Simulation summary

| Formula | Symmetry | experiment | Theory | Result |
|---|---|---|---|---|
| Na<sub>2</sub>PdH<sub>3</sub> | #71 | - | r²SCANh | theoretical density 3.52 g cm⁻³ |
| HfB (hafnium monoboride) | #166 | HfB (phase not stated): density = 12.8 g/cm³ | PBE | theoretical density 11.79 g cm⁻³; decomposition energy ΔE<sub>d</sub> (compound minus competing phases) 29 meV per atom; cohesive energy 7.06 eV/atom; N(E<sub>F</sub>) 0.32 per eV per atom |
| Rb<sub>3</sub>Au<sub>3</sub>As<sub>2</sub> | #166 | - | PBE | theoretical density 6.49 g cm⁻³; decomposition energy ΔE<sub>d</sub> (compound minus competing phases) -105 meV per atom; cohesive energy 2.67 eV/atom |
| Ti<sub>2</sub>In<sub>3</sub> | #83 | - | r2SCAN | theoretical density 7.41 g cm⁻³; cohesive energy 3.52 eV/atom; N(E<sub>F</sub>) 0.618 per eV per atom |
| Na<sub>2</sub>FeHfS<sub>4</sub> | #82 | - | r2SCAN | theoretical density 3.34 g cm⁻³; decomposition energy ΔE<sub>d</sub> (compound minus competing phases) 175 meV per atom; cohesive energy 4.38 eV/atom |
| KLi<sub>2</sub>P | #166 | - | r²SCAN+rVV10 | theoretical density 1.61 g cm⁻³; decomposition energy ΔE<sub>d</sub> (compound minus competing phases) 5 meV per atom; cohesive energy 2.58 eV/atom |
| rhombohedral diantimony tritelluride | #166 | density = 6.47 g/cm³ (trigonal) | r²SCAN+D3 | theoretical density 6.35 g cm⁻³; decomposition energy ΔE<sub>d</sub> (compound minus competing phases) -36 meV per atom |
| TiAl<sub>2</sub> | #65 | TiAl2 (I41/amd): density = 3.512 g/cm³ (X-ray density) | r2SCAN | theoretical density 3.59 g cm⁻³; decomposition energy ΔE<sub>d</sub> (compound minus competing phases) -16 meV per atom; cohesive energy 4.42 eV/atom; N(E<sub>F</sub>) 0.36 per eV per atom |